{"compound": "ZrSiO4 (110)/monoclinic Ga2O3 (100) heterojunction", "method": "r2SCAN+rVV10 with HSE06 band edges", "valence-band edge of the film above that of the substrate [eV]": -1.31, "conduction-band edge of the film above that of the substrate [eV]": 1.01}
{"compound": "rhombohedral BaTiO3 (11-20)/CaO (100) heterojunction", "method": "r2SCAN+rVV10 with HSE06 band edges", "valence-band edge of the film above that of the substrate [eV]": -1.38, "conduction-band edge of the film above that of the substrate [eV]": -3.02}
{"compound": "Pmn21 Cu2MgSiS4(010) on P4mm PbTiO3(100)", "method": "r2SCAN+rVV10 with HSE06 band edges", "valence-band edge of the film above that of the substrate [eV]": 0.429, "conduction-band edge of the film above that of the substrate [eV]": 0.678}
{"compound": "Cu3NbS4 (100)/hexagonal GaN (11-20) heterojunction", "method": "r2SCAN+rVV10 with HSE06 band edges", "valence-band edge of the film above that of the substrate [eV]": -0.595, "conduction-band edge of the film above that of the substrate [eV]": -1.22}
{"compound": "CaCd2Sb2 (0001)/BaO (100) heterojunction", "method": "r2SCAN+rVV10 with HSE06 band edges", "valence-band edge of the film above that of the substrate [eV]": 2.53, "conduction-band edge of the film above that of the substrate [eV]": -0.121}
{"compound": "In4Sn3O12 (01-1)/PtO2 (110) heterojunction", "method": "r2SCAN+rVV10 with HSE06 band edges", "valence-band edge of the film above that of the substrate [eV]": -0.893, "conduction-band edge of the film above that of the substrate [eV]": -0.226}
{"compound": "YInO3 (11-20)/SrCN2 (01-12) heterojunction", "method": "r2SCAN+rVV10 with HSE06 band edges", "valence-band edge of the film above that of the substrate [eV]": -1.05, "conduction-band edge of the film above that of the substrate [eV]": -1.88}
{"compound": "ZnIn2Se4 (100)/KZnF3 (100) heterojunction", "method": "r2SCAN+rVV10 with HSE06 band edges", "valence-band edge of the film above that of the substrate [eV]": 0.748, "conduction-band edge of the film above that of the substrate [eV]": -3.81}